First-principles data

We ran r²SCAN+rVV10 on K₂ZnCr₄O₁₄·2H₂O (space group P1̄) and found that its bulk modulus B0 is 33 GPa.

When YIrSn (space group Pnma) is calculated with r2SCAN, the V/N is 21.2 A^3/atom.

We ran a photovoltaic cell's simulation (drift-diffusion, with HSE06's gap and AMSET on r²SCAN's bands) on ordered InTe₀.₅Se₀.₅ (space group P6̄m2) and found that its laser power converter efficiency at a wavelength of 638 nm is 6.88 %, its FF (laser, λ = 638 nm) is 59 %, its Jsc/Pin (638 nm laser) is 466 mA/W and its Voc under 638 nm laser irradiation is 0.25 V.

We ran r2SCAN on ZnGaAlTe₄ (space group I4̄) and found that its magnetic moment is 0.00 μB/atom.

We ran r²SCAN+U on WMoO4 (space group P21/c) and found that its V/N is 11.7 A^3/atom.

When ScAs₃Te₆ (space group P2₁/m) is calculated with HSE06, the computed direct band gap is 0.48 eV.

When ordered Ba₀.₇₅Ca₀.₂₅O (space group Amm2) is calculated with r2SCAN, the E_form is -2.77 eV atom⁻¹.

When CaTi₂O₄ (space group Cmcm) is calculated with r2SCAN, the magnetic moment is 0.00 μB/atom.